When TaScLaNaO6 (Pc) is calculated with DFT-r2SCAN, the incompressibility is 161 GPa.
We ran DFT-PBEsol on V3CS2 (R-3m) and found that its incompressibility is 208 GPa.
When NiLu3Gd3Ca4Ba3Te12 (R3) is calculated with DFT-r2SCAN, the incompressibility is 34 GPa.
We ran DFT-r2SCAN on Pd13Co2Ti5 (C2/m) and found that its incompressibility is 189 GPa.
We ran DFT-r2SCAN on BaMn3FeF11 (R3) and found that its incompressibility is 33 GPa.
We ran DFT-PBEsol on CrSrC2 (P63/mmc) and found that its incompressibility is 132 GPa.
When Mo4AlLiO8 (F-43m) is calculated with r2SCAN+U, the incompressibility is 147 GPa.
When MoH2F8 (P21) is calculated with r2SCAN+rVV10, the incompressibility is 16 GPa.
When MoF4 (molybdenum tetrafluoride) (R-3) is calculated with r2SCAN+U+rVV10, the incompressibility is 28 GPa.
When OsCoTi3 (I4mm) is calculated with DFT-PBEsol, the incompressibility is 197 GPa.
When Mn3Cd2O8 (C2/m) is calculated with DFT-r2SCAN, the incompressibility is 161 GPa.
When Mn3MoSi2C2 (P3m1) is calculated with DFT-r2SCAN, the incompressibility is 197 GPa.
We ran DFT-PBEsol on NbVCo (P4122) and found that its incompressibility is 228 GPa.
When Nb3N (Pnma) is calculated with DFT-r2SCAN, the incompressibility is 207 GPa.
When Fe2AgLiS4 (Pc) is calculated with DFT-r2SCAN, the incompressibility is 52 GPa.
We ran DFT-r2SCAN on AlCoSi (F-43m) and found that its incompressibility is 160 GPa.
When AlLuB2O6 (C2/c) is calculated with DFT-r2SCAN, the incompressibility is 232 GPa.
We ran r2SCAN+rVV10 on Te3SeO12 (R-3) and found that its incompressibility is 128 GPa.
We ran DFT-r2SCAN on AlMn3Er2 (R-3m) and found that its incompressibility is 66 GPa.
We ran DFT-r2SCAN on Rh3Li5O8 (R-3m) and found that its incompressibility is 123 GPa.
When Zr2GaCa2N5 (P3m1) is calculated with DFT-r2SCAN, the incompressibility is 174 GPa.
When AlCoMgGeO6 (R-3) is calculated with DFT-r2SCAN, the incompressibility is 230 GPa.
When Al2Ca3F12 (Ia-3d) is calculated with DFT-r2SCAN, the incompressibility is 64 GPa.
When V3MnFe2 (P-3m1) is calculated with DFT-r2SCAN, the incompressibility is 114 GPa.